First-principles data

Task: estimate the AM05 result for lonsdaleite Ge (at a pressure of 3 GPa).
Answer: lowest optical phonon frequency at Γ (imaginary shown as negative) 46.51 cm^-1

Task: estimate the DFT (PBE) result for L10 NiZn in P4/mmm, no. 123 (uniaxial strain ∥ [110]: -0.5%).
Answer: lowest optical phonon frequency at Γ (imaginary shown as negative) 204.7 cm^-1

Q: What does PET-MAD-S 1.6 (machine-learned potential) give for Mg10TlGa in C2, no. 5?
A: The lowest optical phonon frequency at Γ (imaginary shown as negative) is 54.17 cm^-1.

Task: estimate the SevenNet-0 (machine-learned potential) result for LaBiGa2O6 in P4/mmm, no. 123.
Answer: lowest optical phonon frequency at Γ (imaginary shown as negative) -184.0 cm^-1